First-principles data

| Formula | Space group | System | Functional | Remark | Result |
|---|---|---|---|---|---|
| WPt$_2$ | Immm, orthorhombic | +2% equibiaxial strain in (001) | DFT (PBEsol) | - | density of states within about 0.2 eV of the Fermi level 0.565 states/eV per atom; mean Fermi velocity 5.510 10⁵ m/s; energy relative to the unstrained cell 22.76 meV/atom; mean in-plane stress, positive in tension 11.74 GPa |
| HgHfPd | P4/nmm | - | DFT (r2SCAN) | - | density of states within about 0.2 eV of the Fermi level 0.478 states/eV per atom |
| Mg$_3$Sc$_3$Au$_2$ | P$\bar{6}$2m, hexagonal | - | hybrid DFT (HSE06) | - | density of states within about 0.2 eV of the Fermi level 0.616 states/eV per atom |
| Nb2W3Mo4 | P-3m1 | +1% biaxial strain in the (0001) plane | DFT (r2SCAN) | - | density of states within about 0.2 eV of the Fermi level 0.448 states/eV per atom; energy relative to the unstrained cell 4.101 meV/atom; mean in-plane stress, positive in tension 3.984 GPa |
| FeCo$_2$Ga | Fm$\bar{3}$m, cubic | -1.5% [111] uniaxial strain | r2SCAN+SOC | - | density of states within about 0.2 eV of the Fermi level 0.374 states/eV per atom; largest spin moment on one atom 2.905 μB; largest orbital moment on one atom, in size 0.040 μB |
| BaSrCu$_2$Ga$_2$ | P$\bar{3}$m1, trigonal | - | hybrid DFT (HSE06) | - | density of states within about 0.2 eV of the Fermi level 0.776 states/eV per atom; shear modulus (Hill average) 9.16 GPa; Young's modulus (Hill average) 25.49 GPa; elastic constant C11 56.86 GPa; elastic constant C12 42.36 GPa; elastic constant C13 29.56 GPa |
| CdMoN$_2$ | P6$_3$/mmc, hexagonal | - | DFT (r2SCAN) | - | density of states within about 0.2 eV of the Fermi level 0.090 states/eV per atom |
| ReIn | P6/mmm | - | DFT (r2SCAN) | - | density of states within about 0.2 eV of the Fermi level 0.353 states/eV per atom |
| Ba$_4$AuGa | P4/mmm, tetragonal | - | r2SCAN+SOC | doubtful | density of states within about 0.2 eV of the Fermi level 1.030 states/eV per atom |
| CoN | F$\bar{4}$3m, cubic | at 6 gigapascals | MN12-L | - | density of states within about 0.2 eV of the Fermi level 0.750 states/eV per atom; mean Fermi velocity 4.658 10⁵ m/s |
| WMoCuPt | Pmmm, orthorhombic | - | DFT (LDA) | - | density of states within about 0.2 eV of the Fermi level 0.735 states/eV per atom; mean Fermi velocity 4.275 10⁵ m/s |
| Mg$_2$Lu$_2$Zr | I4/mmm, tetragonal | - | DFT (PBEsol) | - | density of states within about 0.2 eV of the Fermi level 0.848 states/eV per atom; shear modulus (Hill average) 33.71 GPa; Young's modulus (Hill average) 83.04 GPa; elastic constant C11 99.41 GPa; elastic constant C12 17.29 GPa; elastic constant C13 39.33 GPa |
| TiVGe | I4/mmm | +1% uniaxial strain along [100] | hybrid DFT (HSE06) | - | density of states within about 0.2 eV of the Fermi level 0.407 states/eV per atom; energy relative to the unstrained cell -0.084 meV/atom; uniaxial stress, positive in tension -0.040 GPa |
| Ca$_2$Au$_3$Ga | Pmm2, orthorhombic | - | OFR2 | doubtful | density of states within about 0.2 eV of the Fermi level 0.471 states/eV per atom |
| Ag$_2$IrCuAl$_2$ | F222, orthorhombic | - | hybrid DFT (HSE06) | - | density of states within about 0.2 eV of the Fermi level 0.065 states/eV per atom |
| Zr$_2$W$_3$Al | R$\bar{3}$m, rhombohedral | - | LDA+SOC | - | density of states within about 0.2 eV of the Fermi level 0.923 states/eV per atom |
| Co$_2$PdNi$_2$ | C2/m, monoclinic | - | optB86b-vdW | - | density of states within about 0.2 eV of the Fermi level 1.152 states/eV per atom; spin polarisation near the Fermi level -74.74 %; largest spin moment on one atom 1.724 μB |
| V2GeN | P63/mmc | - | hybrid DFT (HSE06) | - | density of states within about 0.2 eV of the Fermi level 0.635 states/eV per atom; shear modulus (Hill average) 81.59 GPa; Young's modulus (Hill average) 215.0 GPa; elastic constant C11 268.1 GPa; elastic constant C12 157.4 GPa; elastic constant C13 153.3 GPa |
| ordered Mg$_{0.5}$Zn$_{0.5}$Lu | Fm$\bar{3}$m, cubic | - | optB86b-vdW | - | density of states within about 0.2 eV of the Fermi level 0.932 states/eV per atom; mean Fermi velocity 3.119 10⁵ m/s |
| IrAg$_7$ | Fm$\bar{3}$m, cubic | +3% biaxial strain in (001), no Poisson relaxation | hybrid DFT (HSE06) | - | density of states within about 0.2 eV of the Fermi level 0.305 states/eV per atom; energy relative to the unstrained cell 20.14 meV/atom; mean in-plane stress, positive in tension 5.887 GPa |
| ScInO | R$\bar{3}$m, rhombohedral | - | WC | - | density of states within about 0.2 eV of the Fermi level 0.360 states/eV per atom |
| TiTa$_2$C$_2$ | Immm, orthorhombic | - | r2SCAN+rVV10 | - | density of states within about 0.2 eV of the Fermi level 0.446 states/eV per atom |
| VTiSn2C4 | P3m1 | - | hybrid DFT (HSE06) | - | density of states within about 0.2 eV of the Fermi level 0.178 states/eV per atom |
| Y$_4$AsP$_2$Se | P2/m, monoclinic | -1.5% equibiaxial strain in (001) | DFT (PBEsol) | - | density of states within about 0.2 eV of the Fermi level 0.207 states/eV per atom; energy relative to the unstrained cell 5.197 meV/atom; mean in-plane stress, positive in tension -2.485 GPa |